Computed values

r2SCAN meta-GGA predicts that BaAuZn in C2/m has an unscreened plasma frequency of 3.59 eV, a r.m.s. Fermi speed of 4.85 ×10⁵ m/s, a λ × ρ_0 of 20.2 ×10⁻¹⁶ Ω m², a min. plasma freq. of 2.77 eV, a maximum plasma energy ħω_p of 4.16 eV and a ρλ along the most favorable axis of 16.0 ×10⁻¹⁶ Ω m².
r2SCAN meta-GGA predicts that orthorhombic Pt2CuGe in Fmmm has a volume-normalized absorption cross section of a small nanosphere in water (400–700 nm) of 13 μm²/μm³ and a volume-normalized absorption cross section of a small nanosphere in water (700–1350 nm) of 5.2 μm²/μm³.
r2SCAN meta-GGA gives monoclinic Sc6CO2N2 in C2/m a main component V_zz of the EFG tensor at N of 0.84 ×10²¹ V/m², a N-site field-gradient asymmetry parameter of 0.22, a magnitude of the N quadrupole coupling constant of 0.414 MHz and a highest-frequency N NQR line of 0.334 MHz.
r2SCAN+U predicts that monoclinic V2P3O10 in P21/m has a maximum integrated spin magnetization within an atomic sphere of 1.86 μ_B.